Simulation summary

Task: estimate the PBE+D3(BJ) result for cubic Ga4AsN3 [P-43m, #215] (remark: doubtful: it includes the strain energy of another functional's geometry).
Answer: formation energy referenced to the F-43m phases of GaN and GaAs 278.3 meV per atom